First-principles data

| Crystal | Case | Theory | Remark | Result |
|---|---|---|---|---|
| pristine Ru(0001) | bis(ethylcyclopentadienyl)ruthenium adsorbed on a full inhibitor layer of trimethylamine (bound by NMe3 → C3H8N* + ½ H2; 3.2 per nm²), 1.57 nm² cell | r2SCAN+rVV10 | - | shortest H···H distance between the molecule and an inhibitor 2.04 Å; Δz of the precursor's Ru from the undisturbed layer's top heavy atom, positive above it 3.0 Å; total Bader charge of the adsorbed molecule -0.03 e |
| F_O defect in a-In-Ga-Zn-O with a cation ratio of In:Ga:Zn = 2:3:1 | at an O site originally bonded to Ga at 1.88 Å, Ga at 2.02 Å, Zn at 2.12 Å, In at 2.22 Å | DD-PBE0 | a learned potential made the glass; not checked against measurements; one site in one model | V_O filling energy per ½F$_{2}$ (charge 0 vacant, +1 occupied, ε$_{F}$ at the CBM, negative if energy is released) -4.26 eV; V_O filling energy per ½F$_{2}$ (charge +2 vacant, +1 occupied, ε$_{F}$ at the CBM, negative if energy is released) -4.61 eV |
| Σ41 (910)[001] symmetric tilt grain boundary in fcc Cu | - | r2SCAN meta-GGA | may depend on the cell's size | radius of the largest interstitial hole, to the nearest nucleus 2.04 Å |
| amorphous ternary oxide containing gallium and zinc in a mole ratio of 1 to 5 | O atom (bonded to 4 Zn; 3.44 Å from the defect) at interstitial H (charge +1; as a hydroxyl; nearest metals Zn at 2.6 Å, Zn at 2.7 Å, Zn at 2.8 Å, Zn at 3.0 Å and Zn at 3.0 Å) | r2SCAN meta-GGA | not checked against measurements; a learned potential made the glass; includes a lasting rearrangement of the glass; without the cell's charged background, about 0.2 eV higher per unit of positive charge; with the core hole its sign may differ | initial-state contribution to the O 1s binding energy shift from the average over O atoms in the defect-free film 0.11 eV; change in the atom's initial-state O 1s binding energy on introducing the defect 0.12 eV |